Q: What does optB86b-vdW give for AbA-BcB-AbA-BaB-AcA-stacked 5-layer MoS2 (sites lettered from the bottom, anions in capitals) (remark: not checked against measurements)?
A: The vertical distance between the adjacent surface atomic planes of layers 1 and 2, counted from the bottom is 3.037 Å, the vertical distance between the adjacent surface atomic planes of layers 2 and 3, counted from the bottom is 3.037 Å, the vertical distance between the adjacent surface atomic planes of layers 3 and 4, counted from the bottom is 3.059 Å and the vertical distance between the adjacent surface atomic planes of layers 4 and 5, counted from the bottom is 3.038 Å.

Task: estimate the r²SCAN+rVV10 result for a 5-layer stack of WSe2 in AbA BcB CbC BaB AbA stacking (sites lettered from the bottom, anions in capitals).
Answer: vertical distance between the adjacent surface atomic planes of layers 1 and 2, counted from the bottom 3.280 Å, vertical distance between the adjacent surface atomic planes of layers 2 and 3, counted from the bottom 3.259 Å, vertical distance between the adjacent surface atomic planes of layers 3 and 4, counted from the bottom 3.273 Å and vertical distance between the adjacent surface atomic planes of layers 4 and 5, counted from the bottom 3.266 Å

Task: estimate the rev-vdW-DF2 result for a 5-layer stack of WS2 in AbA BaB CbC BaB AbA stacking (sites lettered from the bottom, anions in capitals) (remark: not checked against measurements).
Answer: vertical distance between the adjacent surface atomic planes of layers 1 and 2, counted from the bottom 3.056 Å, vertical distance between the adjacent surface atomic planes of layers 2 and 3, counted from the bottom 3.050 Å, vertical distance between the adjacent surface atomic planes of layers 3 and 4, counted from the bottom 3.050 Å and vertical distance between the adjacent surface atomic planes of layers 4 and 5, counted from the bottom 3.056 Å